Relaxed structures from a DFT study of these cases:
- a 2-atom Ni cluster on TiN(111), with a full layer of F in the places of the next N
- a single Ni adatom on TiN(111), with a full layer of F in the places of the next N
- a 3-atom Ni cluster on TiN(111), with a full layer of F in the places of the next N
- a 4-atom Ni cluster on TiN(111), with a full layer of F in the places of the next N
- a 5-atom Ni cluster on TiN(111), with a full layer of F in the places of the next N
- a 6-atom Ni cluster on TiN(111), with a full layer of F in the places of the next N

They can include metastable forms and reference structures, such as a clean host or a free molecule. Learned potentials proposed many of the starting structures, and made any amorphous part.

A slab (F12N36Ni3O12Ti48, net moment 1.6 μB), relaxed in r2SCAN+rVV10 with the first 48 atoms held:
111
Lattice="10.3475 0 0 -5.1737 8.9612 0 0 0 27.9" pbc="T T F"
O 1.725 0 2
O 6.898 0 2
O -0.862 1.494 2
O 4.311 1.494 2
O 1.725 2.987 2
O 6.898 2.987 2
O -0.862 4.481 2
O 4.311 4.481 2
O -3.449 5.974 2
O 1.725 5.974 2
O -0.862 7.468 2
O 4.311 7.468 2
Ti 3.449 0 2.95
Ti 8.623 0 2.95
Ti 0.862 1.494 2.95
Ti 6.036 1.494 2.95
Ti -1.725 2.987 2.95
Ti 3.449 2.987 2.95
Ti 0.862 4.481 2.95
Ti 6.036 4.481 2.95
Ti -1.725 5.974 2.95
Ti 3.449 5.974 2.95
Ti -4.312 7.468 2.95
Ti 0.862 7.468 2.95
N 0 0 4.17
N 5.174 0 4.17
N 2.587 1.494 4.17
N 7.761 1.494 4.17
N 0 2.987 4.17
N 5.174 2.987 4.17
N -2.587 4.481 4.17
N 2.587 4.481 4.17
N 0 5.974 4.17
N 5.174 5.974 4.17
N -2.587 7.468 4.17
N 2.587 7.468 4.17
Ti 1.725 0 5.389
Ti 6.898 0 5.389
Ti -0.862 1.494 5.389
Ti 4.311 1.494 5.389
Ti 1.725 2.987 5.389
Ti 6.898 2.987 5.389
Ti -0.862 4.481 5.389
Ti 4.311 4.481 5.389
Ti -3.449 5.974 5.389
Ti 1.725 5.974 5.389
Ti -0.862 7.468 5.389
Ti 4.311 7.468 5.389
N 3.453 0.007 6.622
N 0.859 1.494 6.614
N 6.028 1.494 6.623
N 3.453 2.98 6.623
N 8.617 2.989 6.622
N 0.864 4.475 6.622
N 6.038 4.484 6.614
N -1.721 5.978 6.622
N 3.453 5.97 6.622
N -4.31 7.473 6.622
N 0.864 7.465 6.614
N 3.443 8.96 6.622
Ti -0.005 0.019 7.864
Ti 2.558 1.493 7.867
Ti 7.749 1.494 7.854
Ti -0.006 2.967 7.864
Ti 5.188 3.011 7.868
Ti 2.593 4.471 7.855
Ti 7.746 4.494 7.864
Ti 0.019 5.979 7.864
Ti 5.192 5.968 7.864
Ti -2.58 7.478 7.854
Ti 2.572 7.453 7.864
Ti 0.014 8.936 7.867
N -0.862 4.48 9.05
N 4.311 7.468 9.05
N 1.722 0.024 9.088
N -0.806 1.493 9.1
N 4.311 1.493 9.054
N 1.722 2.962 9.088
N 6.878 3.001 9.089
N 4.334 4.47 9.089
N 6.87 5.925 9.099
N 1.695 6.023 9.099
N -0.84 7.478 9.088
N 1.704 8.947 9.088
Ti 8.606 0.02 10.125
Ti 8.607 2.966 10.125
Ti 0.888 4.477 10.125
Ti 3.439 5.95 10.125
Ti -1.734 5.998 10.125
Ti -4.286 7.471 10.125
Ti 3.465 0.027 10.213
Ti 6.005 1.493 10.212
Ti 3.464 2.959 10.212
Ti 0.939 1.493 10.373
Ti 5.998 4.414 10.373
Ti 0.824 7.533 10.373
F -0.105 3.127 11.332
F -2.413 4.5 11.332
F -0.07 5.813 11.332
F 5.104 6.135 11.332
F 2.76 7.447 11.332
F 5.069 8.82 11.332
F 7.838 1.494 11.403
F 2.548 4.548 11.403
F -2.626 7.4 11.402
Ni 4.969 0.354 12.086
Ni 2.996 1.493 12.086
Ni 4.97 2.633 12.086
F 1.232 1.493 12.409
F 5.851 4.161 12.409
F 0.677 7.788 12.409

A slab (F12N36Ni3O12Ti48, net moment 2.2 μB), relaxed in RPBE with the first 48 atoms held:
111
Lattice="10.3475 0 0 -5.1737 8.9612 0 0 0 27.9" pbc="T T F"
O 1.725 0 2
O 6.898 0 2
O -0.862 1.494 2
O 4.311 1.494 2
O 1.725 2.987 2
O 6.898 2.987 2
O -0.862 4.481 2
O 4.311 4.481 2
O -3.449 5.974 2
O 1.725 5.974 2
O -0.862 7.468 2
O 4.311 7.468 2
Ti 3.449 0 2.95
Ti 8.623 0 2.95
Ti 0.862 1.494 2.95
Ti 6.036 1.494 2.95
Ti -1.725 2.987 2.95
Ti 3.449 2.987 2.95
Ti 0.862 4.481 2.95
Ti 6.036 4.481 2.95
Ti -1.725 5.974 2.95
Ti 3.449 5.974 2.95
Ti -4.312 7.468 2.95
Ti 0.862 7.468 2.95
N 0 0 4.17
N 5.174 0 4.17
N 2.587 1.494 4.17
N 7.761 1.494 4.17
N 0 2.987 4.17
N 5.174 2.987 4.17
N -2.587 4.481 4.17
N 2.587 4.481 4.17
N 0 5.974 4.17
N 5.174 5.974 4.17
N -2.587 7.468 4.17
N 2.587 7.468 4.17
Ti 1.725 0 5.389
Ti 6.898 0 5.389
Ti -0.862 1.494 5.389
Ti 4.311 1.494 5.389
Ti 1.725 2.987 5.389
Ti 6.898 2.987 5.389
Ti -0.862 4.481 5.389
Ti 4.311 4.481 5.389
Ti -3.449 5.974 5.389
Ti 1.725 5.974 5.389
Ti -0.862 7.468 5.389
Ti 4.311 7.468 5.389
N 3.451 0 6.658
N 8.623 0 6.666
N 0.861 1.496 6.658
N 6.035 1.491 6.658
N -1.722 2.987 6.658
N 3.449 2.987 6.666
N 0.861 4.478 6.658
N 6.035 4.483 6.658
N -1.725 5.974 6.666
N 3.452 5.974 6.658
N 0.861 7.47 6.658
N 6.035 7.466 6.658
Ti 0.011 0 7.923
Ti 5.175 0 7.925
Ti 2.581 1.484 7.924
Ti 7.759 1.503 7.925
Ti -0.001 2.988 7.926
Ti 5.182 2.985 7.924
Ti 2.58 4.487 7.923
Ti 7.754 4.474 7.924
Ti 0.008 5.977 7.925
Ti 5.173 5.972 7.926
Ti -2.592 7.477 7.923
Ti 2.585 7.459 7.924
N 1.725 0 9.122
N 6.898 2.987 9.116
N 1.725 5.974 9.116
N 6.888 0 9.176
N -0.858 1.501 9.174
N 4.315 1.486 9.175
N 1.716 2.987 9.175
N -0.857 4.471 9.176
N 4.317 4.49 9.174
N 6.89 5.974 9.175
N -0.858 7.475 9.174
N 4.315 7.46 9.175
Ti 8.619 0.001 10.267
Ti 0.88 1.458 10.271
Ti 6.058 1.536 10.274
Ti 3.452 2.993 10.267
Ti 8.576 2.985 10.274
Ti 6.06 4.44 10.274
Ti 0.888 4.521 10.274
Ti -1.722 5.971 10.267
Ti 3.402 5.974 10.274
Ti 0.884 7.426 10.274
Ti -4.291 7.503 10.271
Ti -1.765 8.959 10.271
F 5.174 0 11.537
F 0 2.987 11.537
F 5.174 5.974 11.537
F 2.596 1.509 11.598
F 7.767 1.482 11.609
F 5.161 2.987 11.609
F -2.581 4.492 11.607
F 2.593 4.469 11.609
F -0.013 5.974 11.609
F -2.579 7.451 11.602
F 2.594 7.479 11.607
F 5.155 8.96 11.602
Ni 0.454 0.059 15.266
Ni 2.387 1.153 15.346
Ni -2.768 7.894 15.258

A slab (F12N36Ni3O12Ti48, net moment 2.6 μB), relaxed in RPBE with the first 48 atoms held:
111
Lattice="10.3475 0 0 -5.1737 8.9612 0 0 0 27.9" pbc="T T F"
O 1.725 0 2
O 6.898 0 2
O -0.862 1.494 2
O 4.311 1.494 2
O 1.725 2.987 2
O 6.898 2.987 2
O -0.862 4.481 2
O 4.311 4.481 2
O -3.449 5.974 2
O 1.725 5.974 2
O -0.862 7.468 2
O 4.311 7.468 2
Ti 3.449 0 2.95
Ti 8.623 0 2.95
Ti 0.862 1.494 2.95
Ti 6.036 1.494 2.95
Ti -1.725 2.987 2.95
Ti 3.449 2.987 2.95
Ti 0.862 4.481 2.95
Ti 6.036 4.481 2.95
Ti -1.725 5.974 2.95
Ti 3.449 5.974 2.95
Ti -4.312 7.468 2.95
Ti 0.862 7.468 2.95
N 0 0 4.17
N 5.174 0 4.17
N 2.587 1.494 4.17
N 7.761 1.494 4.17
N 0 2.987 4.17
N 5.174 2.987 4.17
N -2.587 4.481 4.17
N 2.587 4.481 4.17
N 0 5.974 4.17
N 5.174 5.974 4.17
N -2.587 7.468 4.17
N 2.587 7.468 4.17
Ti 1.725 0 5.389
Ti 6.898 0 5.389
Ti -0.862 1.494 5.389
Ti 4.311 1.494 5.389
Ti 1.725 2.987 5.389
Ti 6.898 2.987 5.389
Ti -0.862 4.481 5.389
Ti 4.311 4.481 5.389
Ti -3.449 5.974 5.389
Ti 1.725 5.974 5.389
Ti -0.862 7.468 5.389
Ti 4.311 7.468 5.389
N 3.453 0 6.657
N 8.623 0 6.668
N 0.86 1.495 6.659
N 6.034 1.492 6.657
N -1.722 2.987 6.657
N 3.448 2.987 6.668
N 0.862 4.478 6.658
N 6.033 4.486 6.66
N -1.724 5.974 6.668
N 3.453 5.974 6.66
N 0.861 7.47 6.659
N 6.034 7.464 6.658
Ti 5.176 0.003 7.926
Ti 2.582 1.483 7.919
Ti 7.753 1.501 7.92
Ti -0.001 2.987 7.922
Ti 5.182 2.99 7.921
Ti 2.582 4.489 7.924
Ti 7.756 4.473 7.921
Ti 0.013 5.971 7.921
Ti 5.172 5.979 7.93
Ti -2.592 7.475 7.921
Ti 2.584 7.458 7.922
Ti -5.166 8.954 7.926
N 1.726 0.003 9.097
N 6.901 2.983 9.095
N 1.724 5.975 9.104
N 6.885 0.001 9.182
N -0.859 1.5 9.182
N 4.317 1.483 9.176
N 1.713 2.988 9.179
N -0.856 4.469 9.176
N 4.314 4.499 9.196
N 6.886 5.974 9.188
N -0.854 7.477 9.18
N 4.319 7.456 9.198
Ti 3.389 0.005 10.276
Ti 8.621 0.008 10.268
Ti 0.897 1.446 10.275
Ti 6.061 1.546 10.275
Ti 3.448 2.977 10.269
Ti 8.564 2.993 10.276
Ti 6.08 4.412 10.271
Ti 0.885 4.531 10.276
Ti -1.721 5.969 10.27
Ti 3.377 5.973 10.275
Ti 0.882 7.42 10.274
Ti -4.267 7.534 10.271
F 5.173 0 11.526
F -0.002 2.987 11.519
F 2.596 1.509 11.614
F 7.769 1.476 11.612
F 5.161 2.991 11.616
F -2.583 4.494 11.621
F 2.596 4.469 11.607
F 5.217 5.948 11.643
F -0.018 5.979 11.616
F -2.58 7.452 11.613
F 5.154 8.959 11.608
F 2.543 7.509 11.749
Ni 4.907 6.124 13.786
Ni 2.956 7.282 13.857
Ni 4.001 6.701 15.733

A slab (F12N36Ni4O12Ti48, net moment 5.5 μB), relaxed in r2SCAN+rVV10 with the first 48 atoms held:
112
Lattice="10.3475 0 0 -5.1737 8.9612 0 0 0 27.9" pbc="T T F"
O 1.725 0 2
O 6.898 0 2
O -0.862 1.494 2
O 4.311 1.494 2
O 1.725 2.987 2
O 6.898 2.987 2
O -0.862 4.481 2
O 4.311 4.481 2
O -3.449 5.974 2
O 1.725 5.974 2
O -0.862 7.468 2
O 4.311 7.468 2
Ti 3.449 0 2.95
Ti 8.623 0 2.95
Ti 0.862 1.494 2.95
Ti 6.036 1.494 2.95
Ti -1.725 2.987 2.95
Ti 3.449 2.987 2.95
Ti 0.862 4.481 2.95
Ti 6.036 4.481 2.95
Ti -1.725 5.974 2.95
Ti 3.449 5.974 2.95
Ti -4.312 7.468 2.95
Ti 0.862 7.468 2.95
N 0 0 4.17
N 5.174 0 4.17
N 2.587 1.494 4.17
N 7.761 1.494 4.17
N 0 2.987 4.17
N 5.174 2.987 4.17
N -2.587 4.481 4.17
N 2.587 4.481 4.17
N 0 5.974 4.17
N 5.174 5.974 4.17
N -2.587 7.468 4.17
N 2.587 7.468 4.17
Ti 1.725 0 5.389
Ti 6.898 0 5.389
Ti -0.862 1.494 5.389
Ti 4.311 1.494 5.389
Ti 1.725 2.987 5.389
Ti 6.898 2.987 5.389
Ti -0.862 4.481 5.389
Ti 4.311 4.481 5.389
Ti -3.449 5.974 5.389
Ti 1.725 5.974 5.389
Ti -0.862 7.468 5.389
Ti 4.311 7.468 5.389
N 3.447 0 6.626
N 0.864 1.493 6.625
N 6.036 1.495 6.625
N -1.724 2.987 6.625
N 3.449 2.986 6.624
N 0.863 4.482 6.625
N 6.035 4.479 6.625
N -1.724 5.975 6.622
N 3.447 5.974 6.625
N -4.312 7.468 6.625
N 0.862 7.467 6.625
N 3.449 8.96 6.622
Ti 5.171 0.003 7.874
Ti 2.591 1.496 7.876
Ti 7.763 1.492 7.873
Ti 0.003 2.988 7.876
Ti 5.168 2.985 7.876
Ti -2.585 4.482 7.87
Ti 2.589 4.476 7.873
Ti -0.004 5.976 7.874
Ti 5.171 5.972 7.874
Ti -2.588 7.465 7.875
Ti 2.587 7.471 7.875
Ti 5.172 8.96 7.871
N 1.725 0.001 9.097
N 4.308 1.498 9.095
N 9.477 1.491 9.07
N 1.727 2.985 9.083
N 6.895 2.987 9.095
N -0.864 4.484 9.08
N 4.311 4.477 9.082
N -3.443 5.981 9.07
N 1.725 5.973 9.092
N -0.862 7.462 9.075
N 4.309 7.47 9.08
N 1.73 8.956 9.074
Ti 8.625 0 10.172
Ti 0.829 1.5 10.154
Ti 6.045 1.462 10.159
Ti -1.714 2.988 10.167
Ti 3.438 3.006 10.163
Ti 0.856 4.473 10.171
Ti 6.045 4.515 10.151
Ti -1.725 5.973 10.172
Ti 3.46 5.974 10.171
Ti 0.856 7.476 10.171
Ti 6.027 7.455 10.171
Ti -1.704 8.94 10.163
F 0.012 0.006 11.435
F 5.174 -0.001 11.448
F 7.755 1.501 11.429
F 0.001 2.979 11.443
F 2.584 4.486 11.434
F 7.748 4.472 11.433
F 0.002 5.973 11.424
F 5.177 5.964 11.449
F -2.591 7.477 11.43
F 2.585 7.465 11.422
F 2.549 1.474 11.494
F 5.221 3.006 11.486
Ni 2.463 1.466 13.541
Ni 5.388 3.074 13.528
Ni 4.471 1.286 14.537
Ni 3.375 3.283 14.501

A slab (F12N36Ni4O12Ti48, net moment 3.1 μB), relaxed in r2SCAN+rVV10 with the first 48 atoms held:
112
Lattice="10.3475 0 0 -5.1737 8.9612 0 0 0 27.9" pbc="T T F"
O 1.725 0 2
O 6.898 0 2
O -0.862 1.494 2
O 4.311 1.494 2
O 1.725 2.987 2
O 6.898 2.987 2
O -0.862 4.481 2
O 4.311 4.481 2
O -3.449 5.974 2
O 1.725 5.974 2
O -0.862 7.468 2
O 4.311 7.468 2
Ti 3.449 0 2.95
Ti 8.623 0 2.95
Ti 0.862 1.494 2.95
Ti 6.036 1.494 2.95
Ti -1.725 2.987 2.95
Ti 3.449 2.987 2.95
Ti 0.862 4.481 2.95
Ti 6.036 4.481 2.95
Ti -1.725 5.974 2.95
Ti 3.449 5.974 2.95
Ti -4.312 7.468 2.95
Ti 0.862 7.468 2.95
N 0 0 4.17
N 5.174 0 4.17
N 2.587 1.494 4.17
N 7.761 1.494 4.17
N 0 2.987 4.17
N 5.174 2.987 4.17
N -2.587 4.481 4.17
N 2.587 4.481 4.17
N 0 5.974 4.17
N 5.174 5.974 4.17
N -2.587 7.468 4.17
N 2.587 7.468 4.17
Ti 1.725 0 5.389
Ti 6.898 0 5.389
Ti -0.862 1.494 5.389
Ti 4.311 1.494 5.389
Ti 1.725 2.987 5.389
Ti 6.898 2.987 5.389
Ti -0.862 4.481 5.389
Ti 4.311 4.481 5.389
Ti -3.449 5.974 5.389
Ti 1.725 5.974 5.389
Ti -0.862 7.468 5.389
Ti 4.311 7.468 5.389
N 3.453 0.002 6.625
N 8.623 0 6.636
N 0.859 1.496 6.625
N 6.034 1.491 6.624
N -1.722 2.987 6.625
N 3.449 2.987 6.636
N 0.859 4.478 6.624
N 6.035 4.483 6.625
N -1.725 5.974 6.636
N 3.453 5.973 6.625
N 0.862 7.472 6.625
N 6.035 7.463 6.624
Ti 0.013 0 7.869
Ti 5.175 0.002 7.87
Ti 2.58 1.482 7.871
Ti 7.755 1.504 7.871
Ti -0.003 2.986 7.869
Ti 5.185 2.988 7.871
Ti 2.58 4.492 7.869
Ti 7.755 4.471 7.872
Ti 0.013 5.975 7.869
Ti 5.175 5.971 7.869
Ti -2.593 7.48 7.869
Ti 2.58 7.456 7.871
N 1.725 0 9.018
N 6.898 2.987 9.001
N 1.724 5.974 9.018
N 6.885 0.01 9.117
N -0.864 1.511 9.115
N 4.327 1.487 9.117
N 1.698 2.987 9.099
N -0.864 4.464 9.117
N 4.327 4.488 9.115
N 6.884 5.964 9.117
N 4.324 7.445 9.099
N -0.848 7.492 9.097
Ti 3.379 0.006 10.18
Ti 0.892 1.429 10.18
Ti 6.074 1.56 10.189
Ti 3.418 2.988 10.157
Ti 8.547 2.986 10.189
Ti 6.073 4.415 10.189
Ti 0.892 4.545 10.179
Ti -1.708 6.004 10.156
Ti 3.379 5.968 10.18
Ti 0.903 7.41 10.18
Ti -4.271 7.526 10.179
Ti 3.466 8.935 10.157
F 5.182 0.015 11.374
F -0.016 2.987 11.374
F 5.181 5.96 11.374
F 2.593 1.519 11.472
F 2.592 4.457 11.473
F -0.024 5.981 11.472
F -2.569 7.45 11.472
F 2.605 7.486 11.472
F 5.15 8.954 11.473
F 7.839 1.357 11.576
F 5.016 2.987 11.576
F -2.508 4.617 11.573
Ni 7.553 1.861 13.492
Ni 5.596 2.991 13.492
Ni 7.553 4.12 13.49
Ni 6.902 2.992 15.314

A slab (F12N36Ni4O12Ti48, net moment 3.1 μB), relaxed in r2SCAN+rVV10 with the first 48 atoms held:
112
Lattice="10.3475 0 0 -5.1737 8.9612 0 0 0 27.9" pbc="T T F"
O 1.725 0 2
O 6.898 0 2
O -0.862 1.494 2
O 4.311 1.494 2
O 1.725 2.987 2
O 6.898 2.987 2
O -0.862 4.481 2
O 4.311 4.481 2
O -3.449 5.974 2
O 1.725 5.974 2
O -0.862 7.468 2
O 4.311 7.468 2
Ti 3.449 0 2.95
Ti 8.623 0 2.95
Ti 0.862 1.494 2.95
Ti 6.036 1.494 2.95
Ti -1.725 2.987 2.95
Ti 3.449 2.987 2.95
Ti 0.862 4.481 2.95
Ti 6.036 4.481 2.95
Ti -1.725 5.974 2.95
Ti 3.449 5.974 2.95
Ti -4.312 7.468 2.95
Ti 0.862 7.468 2.95
N 0 0 4.17
N 5.174 0 4.17
N 2.587 1.494 4.17
N 7.761 1.494 4.17
N 0 2.987 4.17
N 5.174 2.987 4.17
N -2.587 4.481 4.17
N 2.587 4.481 4.17
N 0 5.974 4.17
N 5.174 5.974 4.17
N -2.587 7.468 4.17
N 2.587 7.468 4.17
Ti 1.725 0 5.389
Ti 6.898 0 5.389
Ti -0.862 1.494 5.389
Ti 4.311 1.494 5.389
Ti 1.725 2.987 5.389
Ti 6.898 2.987 5.389
Ti -0.862 4.481 5.389
Ti 4.311 4.481 5.389
Ti -3.449 5.974 5.389
Ti 1.725 5.974 5.389
Ti -0.862 7.468 5.389
Ti 4.311 7.468 5.389
N 8.622 0.001 6.635
N 0.861 1.497 6.621
N 6.033 1.492 6.625
N -1.722 2.989 6.625
N 3.452 2.987 6.635
N 0.863 4.478 6.624
N 6.034 4.484 6.628
N -1.726 5.972 6.635
N 3.456 5.975 6.626
N 0.861 7.47 6.621
N 6.032 7.462 6.626
N -1.722 8.96 6.625
Ti 0.01 0.001 7.87
Ti 5.173 0 7.867
Ti 2.582 1.484 7.867
Ti 7.753 1.504 7.87
Ti 0.003 2.99 7.867
Ti 5.186 2.989 7.877
Ti 2.587 4.49 7.874
Ti 7.752 4.472 7.876
Ti 0.011 5.973 7.867
Ti 5.178 5.97 7.877
Ti -2.597 7.471 7.875
Ti 2.581 7.46 7.869
N 1.73 0.009 9.008
N 6.899 2.985 9.026
N 1.713 5.973 9.008
N 6.884 0 9.097
N -0.855 1.506 9.101
N 4.319 1.481 9.108
N 1.705 2.986 9.096
N -0.854 4.468 9.107
N 4.329 4.493 9.136
N 6.879 5.968 9.131
N -0.851 7.483 9.101
N 4.32 7.454 9.111
Ti 3.383 0 10.18
Ti 8.618 0.002 10.17
Ti 0.897 1.436 10.179
Ti 6.079 1.527 10.171
Ti 3.421 2.977 10.16
Ti 8.571 2.973 10.173
Ti 6.08 4.417 10.187
Ti 0.898 4.535 10.178
Ti -1.707 5.989 10.161
Ti 3.352 5.983 10.169
Ti 0.903 7.413 10.179
Ti -4.267 7.554 10.168
F 0.002 2.985 11.372
F 0.003 8.96 11.373
F 2.597 1.514 11.473
F 7.772 1.476 11.481
F 2.611 4.462 11.478
F -0.02 5.977 11.468
F 5.118 6.074 11.455
F -2.58 7.439 11.478
F 2.604 7.484 11.475
F 5.153 8.957 11.469
F 5.083 2.866 11.562
F -2.431 4.5 11.571
Ni 5.348 5.666 13.406
Ni 5.345 3.411 13.474
Ni 7.301 4.54 13.48
Ni 5.961 4.594 15.277

A slab (F12N36Ni4O12Ti48, net moment 1.7 μB), relaxed in r2SCAN+rVV10 with the first 48 atoms held:
112
Lattice="10.3475 0 0 -5.1737 8.9612 0 0 0 27.9" pbc="T T F"
O 1.725 0 2
O 6.898 0 2
O -0.862 1.494 2
O 4.311 1.494 2
O 1.725 2.987 2
O 6.898 2.987 2
O -0.862 4.481 2
O 4.311 4.481 2
O -3.449 5.974 2
O 1.725 5.974 2
O -0.862 7.468 2
O 4.311 7.468 2
Ti 3.449 0 2.95
Ti 8.623 0 2.95
Ti 0.862 1.494 2.95
Ti 6.036 1.494 2.95
Ti -1.725 2.987 2.95
Ti 3.449 2.987 2.95
Ti 0.862 4.481 2.95
Ti 6.036 4.481 2.95
Ti -1.725 5.974 2.95
Ti 3.449 5.974 2.95
Ti -4.312 7.468 2.95
Ti 0.862 7.468 2.95
N 0 0 4.17
N 5.174 0 4.17
N 2.587 1.494 4.17
N 7.761 1.494 4.17
N 0 2.987 4.17
N 5.174 2.987 4.17
N -2.587 4.481 4.17
N 2.587 4.481 4.17
N 0 5.974 4.17
N 5.174 5.974 4.17
N -2.587 7.468 4.17
N 2.587 7.468 4.17
Ti 1.725 0 5.389
Ti 6.898 0 5.389
Ti -0.862 1.494 5.389
Ti 4.311 1.494 5.389
Ti 1.725 2.987 5.389
Ti 6.898 2.987 5.389
Ti -0.862 4.481 5.389
Ti 4.311 4.481 5.389
Ti -3.449 5.974 5.389
Ti 1.725 5.974 5.389
Ti -0.862 7.468 5.389
Ti 4.311 7.468 5.389
N 8.631 0.013 6.615
N 0.864 1.497 6.627
N 6.042 1.493 6.62
N -1.721 2.99 6.629
N 3.441 2.981 6.611
N 0.865 4.485 6.621
N 6.03 4.475 6.62
N -1.725 5.964 6.609
N 3.44 5.975 6.615
N 0.866 7.463 6.616
N 6.031 7.471 6.621
N -1.727 8.954 6.62
Ti 5.145 2.971 7.847
Ti 5.162 5.972 7.839
Ti -2.586 7.433 7.846
Ti 2.606 7.501 7.848
Ti 0.005 8.956 7.841
Ti -0.007 0.015 7.872
Ti 2.608 1.491 7.865
Ti 7.777 1.492 7.875
Ti 0.003 2.989 7.852
Ti 2.61 4.464 7.858
Ti 7.744 4.499 7.861
Ti -0.027 5.987 7.855
N 1.735 5.996 9.026
N 1.703 0.034 9.071
N 4.263 1.55 9.089
N 9.462 1.454 9.134
N 1.744 2.981 9.083
N 6.939 2.985 9.072
N -0.879 4.494 9.074
N 4.293 4.459 9.082
N -3.375 5.958 9.088
N -0.874 7.439 9.084
N 4.293 7.483 9.079
N 1.749 8.953 9.08
Ti 5.994 1.468 10.094
Ti 0.877 4.515 10.145
Ti 6.022 4.492 10.111
Ti 6.038 7.415 10.089
Ti -1.707 8.953 10.111
Ti 3.426 5.979 10.191
Ti 0.874 7.454 10.182
Ti 0.797 1.602 10.274
Ti -1.594 2.988 10.275
Ti 3.379 3.06 10.387
Ti -1.614 5.941 10.418
Ti 3.409 8.891 10.375
F 7.57 1.618 11.3
F 5.336 2.964 11.301
F -2.685 7.59 11.298
F -4.97 8.849 11.298
F 5.131 0.059 11.389
F 2.544 1.316 11.357
F 7.624 4.361 11.363
F 5.246 5.968 11.387
F -0.519 2.055 11.903
Ni 2.384 4.821 12.142
Ni 2.38 7.079 12.1
Ni 0.313 3.676 12.192
Ni 0.396 5.992 12.167
F 3.336 3.32 12.434
F 3.254 8.623 12.386
F -1.384 6.063 12.475

A slab (F12N36Ni4O12Ti48, net moment 3.1 μB), relaxed in RPBE with the first 48 atoms held:
112
Lattice="10.3475 0 0 -5.1737 8.9612 0 0 0 27.9" pbc="T T F"
O 1.725 0 2
O 6.898 0 2
O -0.862 1.494 2
O 4.311 1.494 2
O 1.725 2.987 2
O 6.898 2.987 2
O -0.862 4.481 2
O 4.311 4.481 2
O -3.449 5.974 2
O 1.725 5.974 2
O -0.862 7.468 2
O 4.311 7.468 2
Ti 3.449 0 2.95
Ti 8.623 0 2.95
Ti 0.862 1.494 2.95
Ti 6.036 1.494 2.95
Ti -1.725 2.987 2.95
Ti 3.449 2.987 2.95
Ti 0.862 4.481 2.95
Ti 6.036 4.481 2.95
Ti -1.725 5.974 2.95
Ti 3.449 5.974 2.95
Ti -4.312 7.468 2.95
Ti 0.862 7.468 2.95
N 0 0 4.17
N 5.174 0 4.17
N 2.587 1.494 4.17
N 7.761 1.494 4.17
N 0 2.987 4.17
N 5.174 2.987 4.17
N -2.587 4.481 4.17
N 2.587 4.481 4.17
N 0 5.974 4.17
N 5.174 5.974 4.17
N -2.587 7.468 4.17
N 2.587 7.468 4.17
Ti 1.725 0 5.389
Ti 6.898 0 5.389
Ti -0.862 1.494 5.389
Ti 4.311 1.494 5.389
Ti 1.725 2.987 5.389
Ti 6.898 2.987 5.389
Ti -0.862 4.481 5.389
Ti 4.311 4.481 5.389
Ti -3.449 5.974 5.389
Ti 1.725 5.974 5.389
Ti -0.862 7.468 5.389
Ti 4.311 7.468 5.389
N 8.622 0.003 6.658
N 0.862 1.494 6.668
N 6.039 1.493 6.658
N -1.725 2.986 6.658
N 3.447 2.991 6.659
N 0.866 4.481 6.658
N 6.036 4.481 6.668
N -1.727 5.977 6.658
N 3.446 5.971 6.658
N -4.31 7.467 6.658
N 0.862 7.469 6.667
N -1.726 8.958 6.657
Ti 5.17 0.011 7.926
Ti 2.599 1.492 7.917
Ti 7.759 1.498 7.922
Ti -0.002 2.998 7.923
Ti 5.17 2.975 7.921
Ti -2.576 4.478 7.924
Ti 2.585 4.48 7.932
Ti -0.005 5.964 7.916
Ti 5.166 5.982 7.92
Ti -2.591 7.47 7.924
Ti 2.598 7.466 7.918
Ti 5.17 8.95 7.925
N 4.312 1.493 9.101
N -0.862 4.481 9.101
N 4.311 7.468 9.102
N 6.899 0.017 9.183
N 9.478 1.494 9.184
N 1.737 2.995 9.19
N 6.905 2.978 9.178
N 4.298 4.474 9.191
N -3.445 5.982 9.18
N 1.73 5.965 9.176
N -0.877 7.476 9.185
N -3.446 8.95 9.179
Ti 3.47 0.052 10.274
Ti 0.862 1.488 10.27
Ti 5.982 1.498 10.273
Ti 3.477 2.937 10.28
Ti -1.699 3.041 10.274
Ti 0.799 4.489 10.275
Ti 6.046 4.484 10.268
Ti -1.691 5.923 10.275
Ti 3.473 6.033 10.274
Ti 0.867 7.461 10.27
Ti 5.976 7.467 10.274
Ti 3.472 8.905 10.274
F 7.756 1.497 11.528
F 2.589 4.475 11.525
F -2.588 7.473 11.529
F 0.006 0.016 11.618
F 0.012 2.969 11.613
F 7.742 4.484 11.621
F 0.008 5.99 11.619
F 5.179 5.954 11.618
F 2.567 7.469 11.619
F 0.001 8.957 11.614
F 2.519 1.459 11.769
F 5.223 3.039 11.761
Ni 2.864 1.703 13.848
Ni 4.797 2.921 13.848
Ni 3.015 3.598 15.167
Ni 4.186 1.752 15.734
